First-principles data

[r2SCAN meta-GGA] orthorhombic Al2NiSc (space group Cmcm, orthorhombic), (0 0 1)-oriented surface, d_slab = 13.3 Å: electronic density of states near the Fermi level (within about 0.2 eV) = 0.471 states/eV per atom
[GGA-PBEsol] monoclinic Sc3SiTe2 (space group C2/m, monoclinic), (0 1 0)-oriented surface, d_slab = 6.0 Å: electronic density of states near the Fermi level (within about 0.2 eV) = 0.622 states/eV per atom
[HISS] dhcp FeH (space group P63/mmc, hexagonal), (11-20)-oriented surface, d_slab = 5.2 Å: electronic density of states near the Fermi level (within about 0.2 eV) = 0.071 states/eV per atom, spin polarisation near the Fermi level = -22.13 %, maximum local spin moment = 2.833 μB
[HISS] hexagonal GaInHf4N2 (space group P-6m2, hexagonal): electronic density of states near the Fermi level (within about 0.2 eV) = 0.246 states/eV per atom